r2SCAN+D3(BJ) gives C4H6Se4 in P2_1/c (in the C4H6S4 lattice) a nearest-neighbor distance averaged over all atoms of 1.353 Å and an average Se-site bond length (first coordination sphere) of 1.866 Å.

r²SCAN gives Ag3Cu4Sn3 in P3m1 (in the Cu4In3Sn3 lattice) a nearest-neighbor distance averaged over all atoms of 2.614 Å and a mean distance between the silver site and the 10 closest atoms of 2.982 Å.